r2SCAN+rVV10 gives an antimony atom occupying a manganese lattice site (SbMn) in λ-manganese dioxide (1-in-8 replacement) (remark: not the ground state) a net spin magnetic moment per cell of 20 Bohr magnetons and a maximum local spin moment of 2.594 Bohr magnetons.
LDA predicts that a scandium atom occupying a germanium lattice site (ScGe) in GeS$_{2}$ (germanium(IV) sulfide) (space group P4$_{2}$/nmc, tetragonal) (1-in-8 replacement) (remark: doubtful) has a net spin magnetic moment per cell of 0.314 Bohr magnetons and a maximum local spin moment of 0.037 Bohr magnetons.
OFR2 predicts that Mg substituting for Ag in AgC4N3 (space group Cm) (1 in 4) (remark: doubtful) has a net spin magnetic moment per cell of 0.333 Bohr magnetons and a maximum local spin moment of 0.041 Bohr magnetons.
HSE06 predicts that a neutral Ti vacancy in a sheet of Ti2ZrMoSe8 (24-atom cell) has a net spin magnetic moment per cell of 0.000 Bohr magnetons and a maximum local spin moment of 0.000 Bohr magnetons.
r2SCAN predicts that a selenium atom occupying a chlorine lattice site (SeCl) in Cs$_{2}$NaBiCl$_{6}$ (cesium sodium bismuth chloride) (space group Fm$\bar{3}$m, cubic) (1-in-18 replacement) has a net spin magnetic moment per cell of 1 Bohr magnetons and a maximum local spin moment of 0.692 Bohr magnetons.
r2SCAN predicts that a neutral antimony self-interstitial ($\mathrm{Sb_{i}}$) in Ra$_{2}$MgSb$_{2}$ (space group Ibam, orthorhombic) (30-site supercell) has a net spin magnetic moment per cell of 1 Bohr magnetons and a maximum local spin moment of 0.333 Bohr magnetons.
r2SCAN predicts that a sulfur atom occupying a phosphorus lattice site (SP) in a sheet of CrPO$_{5}$ (1-in-4 replacement) has a net spin magnetic moment per cell of 5 Bohr magnetons and a maximum local spin moment of 1.063 Bohr magnetons.
PBEsol gives a bismuth atom occupying a selenium lattice site (BiSe) (site 1 of 2) in BeZnSe$_{2}$ (space group Pna2$_{1}$, orthorhombic) (1-in-16 replacement) (remark: doubtful: the moment doesn't fit the electron count, so bands are partly filled on this k-mesh) a net spin magnetic moment per cell of 0.896 Bohr magnetons and a maximum local spin moment of 0.137 Bohr magnetons.
r2SCAN gives a silicon atom occupying a phosphorus lattice site (SiP) in In$_{7}$P$_{3}$As$_{4}$ (space group R3, rhombohedral) (1-in-6 replacement) (remark: doubtful) a net spin magnetic moment per cell of 0.248 Bohr magnetons and a maximum local spin moment of 0.039 Bohr magnetons.
HSE06 predicts that a germanium atom occupying an arsenic lattice site (GeAs) in BaMgAsF (space group P4/nmm, tetragonal) (1-in-8 replacement) (remark: doubtful) has a net spin magnetic moment per cell of 1 Bohr magnetons and a maximum local spin moment of 0.256 Bohr magnetons.
r2SCAN gives a manganese atom occupying an iron lattice site ($\mathrm{Mn_{Fe}}$) in VFeF$_{6}$ (space group R$\bar{3}$, rhombohedral) (1-in-4 replacement) a net spin magnetic moment per cell of 12.94 Bohr magnetons and a maximum local spin moment of 4.337 Bohr magnetons.
vdW-DF-cx predicts that a phosphorus atom occupying an oxygen lattice site (PO) in Li$_{2}$O (lithia) (space group Pnma, orthorhombic) (1-in-16 replacement) has a net spin magnetic moment per cell of 1 Bohr magnetons and a maximum local spin moment of 0.516 Bohr magnetons.
DD-r2SCANH gives the neutral lithium interstitial ($\mathrm{Li_{i}}$) in BSF (space group Amm2, orthorhombic) (24-site supercell) (remark: doubtful) a net spin magnetic moment per cell of 0.250 Bohr magnetons and a maximum local spin moment of 0.022 Bohr magnetons.
r2SCAN predicts that Pb substituting for Bi in ScBi2AlO6 (space group P21/c) (1 in 8) has a net spin magnetic moment per cell of 1 Bohr magnetons and a maximum local spin moment of 0.165 Bohr magnetons.
r2SCAN+D3(BJ) predicts that a molybdenum atom occupying a gallium lattice site (MoGa) in rock-salt gallium(III) nitride (space group Fm$\bar{3}$m, cubic) (1-in-27 replacement) has a net spin magnetic moment per cell of 3 Bohr magnetons and a maximum local spin moment of 1.905 Bohr magnetons.
PBEsol predicts that a neutral Cr vacancy in CrAuF6 (space group R-3) (32-atom cell) has a net spin magnetic moment per cell of 4 Bohr magnetons and a maximum local spin moment of 1.409 Bohr magnetons.